Calculated properties

| crystal | symmetry | case | functional | remark | result |
|---|---|---|---|---|---|
| InVO4 (indium vanadate) | #63 | - | G0W0+BSE | - | binding energy E_b of the lowest-energy direct exciton 1.076 eV; lowest bright exciton energy 4.623 eV; index of refraction at 589 nm (excitons included) 1.996 |
| Sr3Cd2P4 | C2/m | - | PBEsol | - | mean atomic volume 23.9 A^3/atom |
| AuAg2SiSe4(100) surface | #121 | film thickness 8.7 Å | PBEsol | - | γ_surf 0.31 J/m2 |
| MgCu2SiS3Se | #8 | Cl on the S site (site 1 of 2), 1 out of 15 | BEEF-vdW | doubtful: it includes the strain energy of another functional's geometry | ΔE_sub 1.08 eV |
| NbWIrO9 | #143 | neutral vacancy on the O sublattice (next to 1 Nb and 1 W), supercell size: 36 atoms | r²SCAN+rVV10 | - | mean density of states in a window of roughly ±0.4 eV centred on E_F 0.339 states/eV per atom |
| SrLaNiO4(100) surface | #107 | film thickness 9.5 Å | HSE06 | - | mean density of states in a window of roughly ±0.2 eV centred on E_F 0.051 states/eV per atom; highest spin moment of any atom 1.325 Bohr magnetons |
| Cs2KRhF6 | #225 | neutral Cs on the K site, supercell size: 40 atoms | GW (G0W0 from HSE06) | - | calculated largest energy gap near the Fermi level 6.783 eV; calculated occupied-unoccupied gap 6.783 eV |
| ZnSnCSe | #24 | As on the Se site, doped with 12.5% arsenic | PBEsol | - | mean density of states in a window of roughly ±0.4 eV centred on E_F 0.162 states/eV per atom |
| A15 Mo3Ge | - | neutral interstitial C atom, 32-atom supercell, Ge-rich conditions | PET-MAD-S 1.6 (machine-learned potential) | - | ΔE_f 3.45 eV |
| Ca2PbBr6 | - | Se on the Br site (next to 1 Ca and 2 Pb) in a sheet, 1 out of 18 | r2SCAN | - | ΔE_sub 2.49 eV |
| MoRu2Co | #187 | - | PBEsol | - | ΔH_f 0.14 eV/atom |
| BaAuGe(11-20) surface | #187 | film thickness 11.1 Å | LDA | doubtful: it includes the strain energy of another functional's geometry | γ_surf 0.98 J/m2 |